Formula  Symmetry  System  Functional  Remark  Result
clean Ru(0001)  -  reaction SiH(NMe2)3 → Si(NMe2)3* + H* (SiH(NMe2)3 = tris(dimethylamino)silane) at a full inhibitor layer of aniline (bound by aniline → C6H6N* + ½ H2; 1.9 per nm²), A = 1.57 nm² per cell  r²SCAN+rVV10  not checked against measurements  reaction energy to the adsorbed products, relative to the separated reactants -1.14 eV
otherwise bare amorphous HfO2 slab carrying 7.5 adsorbed HBr per nm²  -  surface area of 1.20 nm² per cell  rev-vdW-DF2//r²SCAN+rVV10  a rebuilt layer, which a real surface needn't reach; one patch of a glass that a learned potential made  vacuum level offset between the modified and unmodified surfaces (modified minus unmodified), referenced to the bulk-like region of the slab 1.01 eV
gaseous MoBr2⁺  -  quartet, cation of: molybdenum dibromide  ωB97X-D3(BJ)  -  charge on the Mo atom from Hirshfeld population analysis (HPA) 0.82 e; q_Hirshfeld per Br atom 0.09 e; Mo Hirshfeld spin population 2.90; spin population (Hirshfeld) of each bromine atom 0.05
YAl3N4  Cm, #8  point defect Cu_{Y}, ordered alloy  DD-RSH-CAM  less sure for a partly filled d or f shell; this method missed its lab check  transition level ε(2+/0) measured from the VBM 1.23 eV; transition level ε(2+/0) measured down from the CBM 3.04 eV; transition level ε(0/1−) measured from the VBM 1.64 eV; transition level ε(0/1−) measured down from the CBM 2.63 eV
surface reaction CH2CH* + O* ⟶ C2H2* + OH* on the Mo(110) slab  -  -  harmonic transition-state theory on r²SCAN+rVV10//rev-vdW-DF2  the same calculation in rev-vdW-DF2 missed its lab check on barriers; a lower path, on which other bonds change too, may exist  log₁₀(k_1/s⁻¹), forward step, per site with θ = 1 for each adsorbed reactant, T = 200 °C -0.6; log₁₀(k_1/s⁻¹), forward step, per site with θ = 1 for each adsorbed reactant, T = 300 °C 1.8; log₁₀(k_1/s⁻¹), forward step, per site with θ = 1 for each adsorbed reactant, T = 400 °C 3.5; log10 of the reverse rate constant in s⁻¹ at 300 °C, per site at unit coverages 1.6
gaseous NbO(OtBu)3  -  -  PBE0-D3(BJ)  -  shortest Nb-O bond in the coordination sphere of the central atom 1.706 angstrom; longest center-to-ligand Nb-O distance 1.888 angstrom; intrinsic atomic orbital partial charge on the central niobium 1.71 e; Bader partial charge on the Nb centre 2.72 e
gas-phase reaction TiF4 + HCOOH → Ti(HCOO)F3 + HF  -  -  PBE0-D3(BJ)//ωB97X-D3(BJ)  the same calculation in ωB97M-V missed its lab check on transition metals' reaction enthalpies  H(products) − H(reactants) at 298 K 40.0 kJ mol⁻¹
NH2/NH-terminated β-Si3N4(10-10) (4.5 NH2/nm², 4.5 NH/nm²)  -  etch step (*N)3Si(NH2) + H2O(g) → (*N)3Si(OH) + NH3(g) (H2O replacing NH2), simulation cell of 1.32 nm²  r²SCAN+rVV10  -  ZPE correction to the activation energy from the adsorbed state -0.01 eV; change in zero-point energy from the separated reactants to the transition state 0.08 eV; vibrational zero-point correction to ΔE_ads of the unreacted molecule 0.09 eV; zero-point contribution to ΔE_rxn from separated reactants to separated products 0.03 eV
OH-functionalized amorphous SiO2 at 4.1 OH/nm²  -  etch step (*O)2SiF2 + PF3(g) → (*O)SiF3 + *OPF2 (PF3 breaking the Si-O back bond; once the site has reacted with 1 HF), Si site, starting coordination 2 F (1.57, 1.58 Å) + 2 O (1.60, 1.61 Å), rupture of the 1.61 Å bond, lateral cell area 1.45 nm²  HSE06-D3(BJ)//r²SCAN+rVV10 with a ωB97M-V cluster correction  r2SCAN+rVV10 missed its lab check on barriers; one patch of a glass that a learned potential made; one site of one small amorphous model; the surface is metastable, as it has a lower form  E(TS) − E(adsorbed reactants) 2.13 eV; saddle-point energy relative to the separated-reactant asymptote 1.55 eV; back-reaction barrier 1.79 eV; overall activation barrier ΔE‡ (largest uphill difference between any state and a subsequent one) 2.13 eV
SrTiO3 with the perovskite structure  -  (001) film at +0.5% biaxial strain, space group Ima2, pseudocubic axes a ≤ b  LDA  not checked against measurements; its symmetry isn't settled  a 3.873 angstrom; lattice constant b 3.873 angstrom; unit cell parameter c 3.837 angstrom; cell volume per formula unit 57.55 Å^3; mean bridging-anion bond angle between neighbouring octahedra 170.2 °
rutile TiO2 supercell (8 formula units) containing 1 oxygen vacancy and 2 La substituting for Ti  -  most stable ordering in the search, (110) layer under 0% equibiaxial strain, P1 phase, a ≤ b along the ideal rutile axes  PBEsol on r²SCAN+rVV10 geometries  not checked against measurements; the rutile cell is partly reconstructed; for one orientation of the dopants  ⟨Z*_aa⟩ of Ti 4.70 e; average Z*_bb(Ti) 4.81 e; average c-axis Born charge of titanium 5.52 e; ⟨Z*_aa⟩ of La 4.20 e; average Z*_bb(La) 4.40 e; average c-axis Born charge of lanthanum 4.65 e
hydroxylated m-ZrO2(-111) with 4.5 bridging OH/nm²  -  inhibitor layer of ethanol (bound by EtOH + OH* → C2H5O* + H2O), A = 1.33 nm² per cell  ωB97M-V//r²SCAN+rVV10  r2SCAN+rVV10 missed its lab check on layers' densities and losses  saturation coverage, until sites run out or further molecules gain over 0.8 eV less than the first 4.5 molecules per nm²
CrB-type YGe  -  lattice parameters ordered b > a > c  r²SCAN + Boltzmann transport with electron-phonon scattering  this method missed its lab check on Hall coefficients for a constant mean free path; so anisotropic that a polycrystal's value can lie far from the mean  ordinary low-field Hall coefficient R_H for B ∥ a at 295 K (negative for electrons) 0.276 ×10⁻¹⁰ m³/C; ordinary Hall coefficient for B ∥ b and ω_cτ ≪ 1 at 295 K (R_H < 0 for electrons) 4.82 ×10⁻¹⁰ m³/C; low-field ordinary Hall coefficient R_H at 295 K for B ∥ c 9.89 ×10⁻¹⁰ m³/C; 295 K ordinary Hall coeff. (low field, avg. over directions, − for electrons, + for holes) 4.99 ×10⁻¹⁰ m³/C; phonon-limited μ_H at 295 K (from directional averages) 17 cm²/(V s)
SiH2(NHtBu)2 adsorbed on amorphous InGaZnO4 with 6.9 OH per nm²  -  adsorbed without dissociation, 0.43/nm²  r²SCAN+rVV10  not checked against measurements; one small patch, and a learned potential made the glass; the surface is metastable, as it has a lower form; a bond of the surface opens  energy of adsorption, negative when adsorption is favorable -1.69 eV
a free-standing (100) film of 6 cation layers cut from polar orthorhombic (Pca21) Hf0.5Zr0.5O2  -  polar axis c, Hf and Zr in alternate planes, with 1 HCl taken up on each face per 26 Å² cell  r²SCAN+rVV10  not checked against measurements  mean bond distance from Cl to its 2 nearest-neighbor cations at the surface the polarization points toward 2.60 angstrom; mean Bader charge q_B of μ_2-Cl at the surface on the positive side of the polarization -0.65 e; mean bond distance from O to its 2 nearest-neighbor cations at the surface the polarization points toward 1.98 angstrom; mean Bader charge q_B of μ_2-O at the surface on the positive side of the polarization -1.23 e; mean bond distance from O to its 3 nearest-neighbor cations at the surface the polarization points toward 2.12 angstrom; mean Bader charge q_B of μ_3-O at the surface on the positive side of the polarization -1.33 e
wurtzite zinc oxide  -  (N_{O}–V_{Zn}) defect complex, charge +1, spin 1, about C1 symmetry, nucleus: Zn with 3 O at 1.92 to 1.94 Å and 1 N at 2.16 Å, 2.16 Å from the atom with the most spin  HSE06  -  C_Q(⁶⁷Zn) 31.3 MHz; EFG asymmetry parameter η 0.14; Voronoi spin population of the atom 0.053 electrons; site-projected net spin of s character (PAW sphere) 0.008 electrons; p-projected spin magnetization within the atom's PAW sphere 0.022 electrons; d-orbital spin population in the atom's PAW sphere 0.016 electrons
4H-silicon carbide  -  point defect V_{Si}, 4H polytype, charge -1, spin 3/2, on the hexagonal site of Si, about C3v symmetry, nucleus: C with 4 Si at 1.88 to 1.90 Å, 2.96 Å from the atom with the most spin, mean of 3 alike  HSE06  -  smallest-magnitude principal value of the ¹³C hyperfine tensor 3.41 MHz; A(¹³C) principal value (second largest in magnitude) 3.46 MHz; largest-magnitude principal value of the ¹³C hyperfine tensor 6.56 MHz; core-polarization correction to the ¹³C Fermi-contact hyperfine coupling -0.94 MHz
gallium nitride  P63mc, #186  wurtzite, (10-10)[0001] shear, all other stress components relaxed  RPBE  the same calculation in r2SCAN missed its lab check; in r2SCAN an instability sets in before the peak; the crystal gives way abruptly  theoretical shear strength at the first true-stress peak 22.8 GPa
lanthanum nickel carbide  Amm2, #38  relaxed using the r2SCAN functional, a the shortest axis and c the longest  GGA-PBEsol  -  ballistic conductance per unit area across the (001) plane 0.410 ×10¹⁵ S/m²; ballistic conductance per unit area across the (100) plane 0.530 ×10¹⁵ S/m²; ballistic conductance per unit area across the (010) plane 0.441 ×10¹⁵ S/m²; ballistic conductance per unit area across the (110) plane 0.514 ×10¹⁵ S/m²; ballistic conductance per unit area across the (101) plane 0.509 ×10¹⁵ S/m²; ballistic conductance per unit area across the (011) plane 0.419 ×10¹⁵ S/m²
reaction Ti(NH3)CpCl3* → Ti(HCl)(NH2)CpCl2* on N/Ti-terminated TiN(100)  -  -  optB88-vdW//rev-vdW-DF2  the same calculation in rev-vdW-DF2 missed its lab check; probably too high; only an estimate, as no saddle converged  forward activation barrier from the adsorbed reactant 2.95 eV
hydroxylated alpha-phase Al2O3 (0001) with 15.3 × 10¹⁴ bridging OH groups per cm²  -  Al atom (bonded to C and 2 Cl, and to O of the surface) of intact adsorbed AlMeCl2, coverage 0.73 × 10¹⁴ cm⁻²  r²SCAN on r²SCAN+rVV10 geometries  -  ground-state QTAIM charge of Al 2.37 e; atoms-in-molecules (AIM) charge on Al with the core vacancy present and its charge counted 2.55 e; extra electrons in the adsorbate's Bader volumes with the core hole relative to the ground state (overestimate of charge transfer) 0.18
the gas-phase reaction AlH2(SiH3) → AlH + SiH4  -  -  ωB97M-V//PBE0-D3(BJ)  not checked against measurements  ΔH‡_298K for a single step 175.3 kJ mol⁻¹; Δ‡G (one step, 298 K, 1 bar) 181 kJ mol⁻¹; Δ‡G (one step, 500 K, 1 bar) 185 kJ mol⁻¹; Δ‡G (one step, 700 K, 1 bar) 190 kJ mol⁻¹
epsilon-cobalt monosilicide  -  point defect Cu_{Co}  GGA-PBEsol  not checked against measurements  lowest eigenvalue of the elastic dipole tensor (positive for lattice expansion) 3.1 eV; intermediate eigenvalue of the elastic dipole tensor (positive for lattice expansion) 3.1 eV; highest principal component of the elastic dipole tensor, P_max (positive for expansion of the host) 5.2 eV
gaseous SnCl(NMe2)3  -  -  PBE0-D3(BJ)  -  molecular dipole moment 1.81 D; HOMO eigenvalue -6.42 eV; calculated HOMO–LUMO gap 5.61 eV; zero-point vibrational energy (ZPVE) 647.2 kJ mol⁻¹; standard molar entropy at 298 K 551 J/(mol K); strongest IR band position (harmonic) 985 cm^-1